Computed values

We ran CHGNet 0.3.0 (machine-learned potential) on tetragonal Pb2TiMnO6 (P4/mmm, #123) (-0.8% uniaxial strain along [110]) and found that its energy relative to the unstrained cell is 0.406 meV/atom and its uniaxial stress, positive in tension is -1.349 GPa.

When orthorhombic Si2N2O (Cmc21, #36) (+2% uniaxial strain along [100], other dimensions held) is calculated with PET-MAD-S 1.6+D3(BJ) (machine-learned potential), the energy relative to the unstrained cell is 4.390 meV/atom and the uniaxial stress, positive in tension is 6.076 GPa.

When monoclinic MgGeN2 (P21/c, #14) (+2% biaxial strain in the (010) plane) is calculated with revTPSS, the energy relative to the unstrained cell is 2.589 meV/atom and the mean in-plane stress, positive in tension is 3.801 GPa.

We ran PET-OMAD-S (machine-learned potential) on orthorhombic InScN2 (Pna21, #33) (+1.2% uniaxial strain along [100]) and found that its energy relative to the unstrained cell is 0.824 meV/atom and its uniaxial stress, positive in tension is 1.421 GPa.

When orthorhombic HfZr3O8 (Amm2, #38) (-1% biaxial strain in the (001) plane) is calculated with SevenNet-0 (machine-learned potential), the energy relative to the unstrained cell is 3.734 meV/atom and the mean in-plane stress, positive in tension is -5.153 GPa.

When orthorhombic HfSiO4 (Fmmm, #69) (+1.2% biaxial strain in the (100) plane) is calculated with DFT (PBEsol), the energy relative to the unstrained cell is 2.391 meV/atom and the mean in-plane stress, positive in tension is 1.485 GPa.

We ran rev-vdW-DF2 on trigonal Ti2SSe2Te (P3m1, #156) (+3% biaxial strain in the (0001) plane, other dimensions held) and found that its energy relative to the unstrained cell is 15.63 meV/atom and its mean in-plane stress, positive in tension is 3.579 GPa.

When monoclinic Cs3Bi2 (C2/c, #15) (+1% uniaxial strain along [100]) is calculated with MACE-MPA-0 (machine-learned potential), the energy relative to the unstrained cell is 0.211 meV/atom and the uniaxial stress, positive in tension is 0.122 GPa.

We ran DFT (PBEsol) on Hf4Sn2SiGeO16 (P-4m2) (-2% uniaxial strain along [100]) (remark: doubtful: the cells may differ in a second way, such as a distortion that only some of them made, so their differences needn't come from the stated change) and found that its energy relative to the unstrained cell is 2.326 meV/atom and its uniaxial stress, positive in tension is -4.432 GPa.

We ran DFT (PBEsol) on La2Ru3Fe3Si4 (P2/m) (-1% uniaxial strain along [010]) (remark: doubtful) and found that its energy relative to the unstrained cell is 0.932 meV/atom.

When HfPtS4 (P2/m) (+2% biaxial strain in the (100) plane, other dimensions held) is calculated with PET-OMAD-S+D3(BJ) (machine-learned potential), the energy relative to the unstrained cell is 7.486 meV/atom and the mean in-plane stress, positive in tension is 3.093 GPa.

When orthorhombic SiSn (Pmma, #51) (-2.4% biaxial strain in the (001) plane) is calculated with PET-MAD-S 1.6 (machine-learned potential), the energy relative to the unstrained cell is 9.613 meV/atom and the mean in-plane stress, positive in tension is -2.386 GPa.

We ran GFN1-xTB (tight binding) on BiTe (P-3m1) (+2.4% biaxial strain in the (0001) plane) and found that its energy relative to the unstrained cell is 5.400 meV/atom and its mean in-plane stress, positive in tension is 1.185 GPa.

We ran PBEsol+D3(BJ) on InGaAsSb (Pmm2) (+3% biaxial strain in the (001) plane) and found that its energy relative to the unstrained cell is 11.59 meV/atom and its mean in-plane stress, positive in tension is 2.073 GPa.

When A-type Lu2O3 (P-3m1) (-1.5% biaxial strain in the (0001) plane) is calculated with DFT (PBEsol), the energy relative to the unstrained cell is 5.848 meV/atom and the mean in-plane stress, positive in tension is -4.799 GPa.

When rhombohedral TiBiFe2O6 (R3, #146) (-2.25% uniaxial strain along [11-20]) is calculated with PET-OMat-S (machine-learned potential), the energy relative to the unstrained cell is 2.860 meV/atom and the uniaxial stress, positive in tension is -3.339 GPa.